BiGaO₃ (space group R3c, #161) | r²SCAN+rVV10 | net magnetization 0.00 μ_B/atom
fergusonite YNbO4 (space group C2/c) | r²SCAN | net magnetization 0.00 μ_B/atom
Hg₇Zn₂₄SnS₃₂ (space group Cm, #8) | r²SCANh | net magnetization 0.00 μ_B/atom
MgOsO₄ (space group P2₁/c, #14) | r²SCAN | net magnetization 0.00 μ_B/atom